{"formula": "Ag2BeSiO4", "sg": "Pca21", "xc": "HSE06", "theoretical band-gap energy [eV]": 2.33}